Calculated properties

Crystal & Theory & Remark & Height of the H atom above the sheet's outer atomic plane (charge 0) [Å] & Bader charge of the H atom (charge 0) [e] & Net spin moment (charge -1) [μB] & Distance from the H atom to its nearest neighbour, S (charge -1) [Å] & Height of the H atom above the sheet's outer atomic plane (charge -1) [Å] & Bader charge of the H atom (charge -1) [e] \\
\hline
H_ad on free-standing ML 2H-MoS$_2$ & HSE06 & such sites, shapes and spins missed their lab check & 1.11 & 0.03 & 0.0 & 1.40 & 1.11 & -0.05 \\